the indium aluminum phosphide In₇AlP₈ [P4̄2m] was studied in HSE, where its calculated bandgap energy equals 1.69 eV.